LaY2ScSe6 [R3] by r2SCAN+rVV10 and r2SCAN -> strongest infrared line 163 cm-1, strongest infrared line's intensity 968 km/mol, total infrared intensity 4375 km/mol, highest polar longitudinal frequency 268 cm-1
MgIrF₆ [#148] by r2SCAN and HSE06 -> strongest infrared line 570 cm-1, strongest infrared line's intensity 975 km/mol, total infrared intensity 2299 km/mol, highest polar longitudinal frequency 679 cm-1
As₂Se₂S [#166] by r2SCAN+rVV10 and r2SCAN -> strongest infrared line 55 cm-1, strongest infrared line's intensity 6219 km/mol, total infrared intensity 7071 km/mol, highest polar longitudinal frequency 281 cm-1
LiRhF₆ [#148] by r2SCAN and HSE06 -> strongest infrared line 632 cm-1, strongest infrared line's intensity 867 km/mol, total infrared intensity 2569 km/mol, highest polar longitudinal frequency 714 cm-1
inverse trirutile Cr₂TeO₆ by r2SCAN+U and HSE06 -> strongest infrared line 528 cm-1, strongest infrared line's intensity 2527 km/mol, total infrared intensity 7378 km/mol, highest polar longitudinal frequency 811 cm-1
LiGa(NH₂)₄ [#4] by r2SCAN+rVV10 and r2SCAN -> strongest infrared line 523 cm-1, strongest infrared line's intensity 328 km/mol, total infrared intensity 3096 km/mol, highest polar longitudinal frequency 3569 cm-1
Tl₃SbS₄ [#2] by r2SCAN+rVV10 and r2SCAN -> strongest infrared line 154 cm-1, strongest infrared line's intensity 377 km/mol, total infrared intensity 2492 km/mol, highest polar longitudinal frequency 382 cm-1
CH₄LiN₃ [#14] by r2SCAN+rVV10 and r2SCAN -> strongest infrared line 3155 cm-1, strongest infrared line's intensity 856 km/mol, total infrared intensity 5095 km/mol, highest polar longitudinal frequency 3472 cm-1
Er3CuSnS7 [P63] by r²SCAN -> strongest infrared line 204 cm-1, strongest infrared line's intensity 1127 km/mol, total infrared intensity 4481 km/mol, highest polar longitudinal frequency 401 cm-1
BaAgAuF₆ [#5] by r²SCAN -> strongest infrared line 582 cm-1, strongest infrared line's intensity 368 km/mol, total infrared intensity 1640 km/mol, highest polar longitudinal frequency 624 cm-1
Cs2TaCl6 [Fm-3m] by r2SCAN+rVV10 and HSE06 -> strongest infrared line 291 cm-1, strongest infrared line's intensity 687 km/mol, total infrared intensity 1033 km/mol, highest polar longitudinal frequency 317 cm-1
Gd₂W₄O₁₅ [#14] by r2SCAN and HSE06 -> strongest infrared line 807 cm-1, strongest infrared line's intensity 3261 km/mol, total infrared intensity 17061 km/mol, highest polar longitudinal frequency 1013 cm-1
Au₃P₁₁ [#8] by r²SCAN -> strongest infrared line 438 cm-1, strongest infrared line's intensity 72.8 km/mol, total infrared intensity 359 km/mol, highest polar longitudinal frequency 478 cm-1
C₁₀H₁₀CuN₆O₆ [#2] by r2SCAN+rVV10 and HSE06 -> strongest infrared line 1510 cm-1, strongest infrared line's intensity 1886 km/mol, total infrared intensity 6911 km/mol, highest polar longitudinal frequency 3246 cm-1
Ca11(CN2)2N6 [P42/mnm] by r²SCAN -> strongest infrared line 2069 cm-1, strongest infrared line's intensity 5070 km/mol, total infrared intensity 21574 km/mol, highest polar longitudinal frequency 2085 cm-1
Ag₂CdSiTe₂Se₂ [#5] by r2SCAN+rVV10 and r2SCAN -> strongest infrared line 401 cm-1, strongest infrared line's intensity 350 km/mol, total infrared intensity 1428 km/mol, highest polar longitudinal frequency 413 cm-1
Nb₂Pt₃S₈ [#55] by r²SCAN -> strongest infrared line 325 cm-1, strongest infrared line's intensity 553 km/mol, total infrared intensity 1395 km/mol, highest polar longitudinal frequency 405 cm-1
Ba₂V₂O₇ [#2] by r²SCAN -> strongest infrared line 790 cm-1, strongest infrared line's intensity 1403 km/mol, total infrared intensity 9167 km/mol, highest polar longitudinal frequency 974 cm-1
CaBi₂MnO₆ [#146] by r2SCAN+U and HSE06 -> strongest infrared line 401 cm-1, strongest infrared line's intensity 1903 km/mol, total infrared intensity 10411 km/mol, highest polar longitudinal frequency 666 cm-1
MgZn₂(AsO₄)₂ [#14] by r²SCAN -> strongest infrared line 845 cm-1, strongest infrared line's intensity 1199 km/mol, total infrared intensity 6642 km/mol, highest polar longitudinal frequency 932 cm-1
Mg₃Ni₃PdO₈ [#166] by r2SCAN+U and HSE06 -> strongest infrared line 415 cm-1, strongest infrared line's intensity 2872 km/mol, total infrared intensity 7613 km/mol, highest polar longitudinal frequency 669 cm-1
Ca2RhNbO6 [P21/c] by r²SCAN -> strongest infrared line 553 cm-1, strongest infrared line's intensity 2346 km/mol, total infrared intensity 14061 km/mol, highest polar longitudinal frequency 742 cm-1
La₂O₂(O₂) [#12] by r²SCAN -> strongest infrared line 239 cm-1, strongest infrared line's intensity 1170 km/mol, total infrared intensity 4074 km/mol, highest polar longitudinal frequency 531 cm-1
SrWON₂ [#1] by r²SCAN -> strongest infrared line 743 cm-1, strongest infrared line's intensity 1868 km/mol, total infrared intensity 12018 km/mol, highest polar longitudinal frequency 1054 cm-1